Task: estimate the PBEsol result for HfTaCP (space group No. 58).
Answer: net magnetic moment μ 0.00 Bohr magnetons per atom

Q: What does r2SCAN with the gap of HSE06, with independent particles give for SrAg2SiSe4 (space group No. 40)?
A: The film extinction coefficient at 248 nm is 1.57 and the real part of the film's complex refractive index at 248 nm is 2.81.

Task: estimate the r2SCAN result for the (101) surface of IrSbS3 (space group Pnma).
Answer: γ_surf 0.43 J m⁻²

Q: What does r2SCAN give for Sc3BN (space group No. 164)?
A: The mass density is 3.54 g/cm³, the energy of cohesion is 5.73 eV per atom and the electronic DOS g(EF) is 0.46 per eV per atom.

Q: What does r2SCAN+rVV10 give for NaSmW2O8 (space group No. 82)?
A: The E_f is -2.77 eV per atom.

Task: estimate the HSE06 result for Zn2BeS3 (space group No. 115).
Answer: net magnetic moment μ 0.00 Bohr magnetons per atom

Q: What does r2SCAN give for CaZn2OS2 (space group P3m1)?
A: The net magnetic moment μ is 0.00 Bohr magnetons per atom.

Task: estimate the r2SCAN result for the (001) face of vanadium monoboride (VB) (space group No. 141).
Answer: work function 3.85 eV